Calculated properties

Ti3V2W(PO4)6 (R3) by r2SCAN+U (remark: the magnetic order is undecided) -> maximum local magnetic moment 2.34 Bohr magnetons, magnetization 0.10 T, energy advantage of parallel spin alignment over the best alternative arrangement -55 meV per magnetic atom
ScHf2Ti6N11 (C2/m) by GGA-PBEsol -> crystal density 6.42 g/cm^3, density of states at the Fermi level 0.22 per eV per atom
CdZn2F6 (P42/mnm), Al atom occupying a Zn lattice site by a hydrogen-like model (on r2SCAN's band mass) (remark: a hydrogen-like estimate) -> HSE06 aluminum donor ionization energy 0.11 eV, distance of the deepest charge transition level from the closer band edge, calculated with HSE06 0.11 eV
Ba2CaO3 (P-3m1) by r2SCAN meta-GGA -> formation energy per atom -2.82 eV per atom